Computed values

Ni-Cu-Ag compound NiCuAg in Cmcm | MACE-MPA-0 (machine-learned potential) | cell volume per atom 13.7 Å^3/atom